crystal	symmetry	method	mean atomic volume [Å³/atom]
Co2Ni3Si10	I4/mmm	GFN1-xTB (tight binding)	14.4